Simulation summary

At the DD-PBE0 on HSE06 geometries level, Ca on Ga's site next to Mn on Ga's site in wurtzite GaN in P63mc (charge -1, spin 2, about Cs symmetry, nucleus: Ga with 4 N at 1.91 to 1.97 Å, 3.22 Å from the atom with the most spin, mean of 2 alike) (remark: the isotropic part lacks core polarization) shows an A_iso(⁶⁹Ga) of 25.8 MHz and a ⁶⁹Ga anisotropic hyperfine parameter b (A∥ = a + 2b) of 1.67 MHz.

According to DD-PBE0 on HSE06 geometries, a potassium dopant on a gallium site in beta-Ga2O3 (charge +2, spin 2, on the Ga site with 4 O at a mean 1.84 Å, about C1 symmetry, nucleus: Ga with 6 O at 1.87 to 2.10 Å, 5.26 Å from the atom with the most spin) (remark: a lower, rearranged state exists; the ground state is unsure; the isotropic part lacks core polarization) has an A_iso(⁶⁹Ga) of -25.6 MHz and a ⁶⁹Ga anisotropic hyperfine parameter b (A∥ = a + 2b) of 0.29 MHz.